{"formula": "La8Ag2In", "sg": "C2/m", "xc": "DFT-r2SCAN", "absorption of a small sphere in water (400 to 700 nm) [μm²/μm³]": 19, "absorption of a small sphere in water (700 to 1350 nm) [μm²/μm³]": 4.1}
{"formula": "SrMgGaSn₂", "sg": "I4̄m2, No. 119", "xc": "DFT-r2SCAN", "interband ε2 (3 eV)": 19, "interband ε2 (5 eV)": 5.2}
{"formula": "C₁₂H₁₂Cl₂CuN₈O₈", "sg": "C2/m, No. 12", "xc": "r2SCAN+rVV10", "effective density of valence states at 300 K [per cm³]": 1.9e+20, "distance to the next valence band of its spin [eV]": 0.51, "distance to the valence top of the other spin [eV]": 0.01}
{"formula": "Ru₂O₅", "sg": "C2/c, No. 15", "xc": "DFT-r2SCAN", "states at the Fermi level per eV per atom of its element (Ru 4d)": 0.087, "states at the Fermi level per eV per atom of its element (O 2p)": 0.038}
{"formula": "RbK₂AgO₂", "sg": "Pnnm, No. 58", "xc": "DFT-r2SCAN", "gap slope with pressure [meV/GPa]": 128, "theoretical gap slope with log volume [eV]": -3.09, "theoretical least direct gap slope with log volume [eV]": -3.68, "hydrostatic bulk modulus [GPa]": 24.1}
{"formula": "Na₂Cu₃O₄", "sg": "C2/m, No. 12", "xc": "r2SCAN shifted to the HSE06 gap", "onset of direct absorption at 1 per μm [eV]": 2.91, "theoretical onset above band gap [eV]": 0.17, "onset of direct absorption at 10 per μm [eV]": 3.39, "direct absorption at 589 nm [per μm]": 0.00, "efficiency of an ideal solar cell 0.5 μm thick by direct absorption [%]": 4.9}
{"formula": "Ba₃Zn₂In₄", "sg": "C2/m, No. 12", "xc": "DFT-r2SCAN", "interband ε2 (0.5 eV)": 23, "interband ε2 (0.75 eV)": 26, "interband ε2 (1 eV)": 45, "interband ε2 (1.25 eV)": 41, "interband ε2 (1.5 eV)": 29, "interband ε2 (2 eV)": 20}
{"formula": "Ca₄RhPd₂", "sg": "R3̄m, No. 166", "xc": "DFT-r2SCAN", "mean Bader charge (Ca) [e]": 1.28, "mean Bader charge (Rh) [e]": -1.53, "mean Bader charge (Pd) [e]": -1.80}